r²SCAN run on Mg solute at the hcp Ru (213̄1) twin boundary, substitutional at Ru site, 3.21 solute atoms/nm² (remark: the solute changed the boundary's structure) finished: nearest-neighbour Mg–Ru spacing (minimum) = 2.70 Å, Q_Bader of solute Mg = 1.59 e, normal expansion relative to the clean grain boundary = 0.14 Å